At the DFT (r2SCAN) level, MgRh4ZnGa2 (P4/mmm, no. 123) shows an a of 4.252 angstrom and a unit-cell edge length c of 6.015 angstrom. At the DFT (r2SCAN) level, Co substituting for Ni in ScNi2B (P3212, no. 153) (substitution level 1/18) shows an a of 4.853 angstrom, a unit-cell edge length c of 7.073 angstrom, an average nearest-neighbor distance at the 2-coordinate dopant site of 1.890 angstrom and a relative change in volume per atom of -0.126 %. According to DFT (r2SCAN), ZrAgZnSn (Pmmm) has an a of 4.113 angstrom, a b-axis lattice constant of 4.228 angstrom and a unit-cell edge length c of 4.388 angstrom. According to DFT (r2SCAN), S substituting for P (next to 4 In) in In5GaP4As2 (P-4m2, no. 115) (substitution level 1/8) has an a of 4.191 angstrom, a unit-cell edge length c of 17.75 angstrom, an average nearest-neighbor distance at the 4-coordinate dopant site of 2.639 angstrom and a relative change in volume per atom of 1.278 %.